{"formula": "5-layer stack of MoS2 in AbA BcB AbA BcB CaC stacking", "case": "bottom-up stacking notation, uppercase anions", "xc": "rev-vdW-DF2 with spin-orbit coupling", "remark": "not checked against measurements", "VB edge position at Γ relative to E_vac on the upper side [eV]": -5.603, "fraction of the VBM probability density in layer 1 from the bottom [%]": 4, "fraction of the VBM probability density in layer 2 from the bottom [%]": 20, "fraction of the VBM probability density in layer 3 from the bottom [%]": 31, "fraction of the VBM probability density in layer 4 from the bottom [%]": 33, "fraction of the VBM probability density in layer 5 from the bottom [%]": 11}
{"formula": "a stack of MoS2, WS2 and WS2 (bottom to top) in AbA BcB CaC stacking", "case": "sites lettered from the bottom, anions in capitals, strained to a common lattice", "xc": "rev-vdW-DF2 with spin-orbit coupling", "remark": "not checked against measurements", "VB edge position at Γ relative to E_vac on the upper side [eV]": -5.491, "fraction of the VBM probability density in layer 1 from the bottom [%]": 11, "fraction of the VBM probability density in layer 2 from the bottom [%]": 58, "fraction of the VBM probability density in layer 3 from the bottom [%]": 30, "CBM at K vs. vacuum (top surface) [eV]": -4.523, "proportion of the conduction-band-edge state localised in layer 1 from the bottom [%]": 100}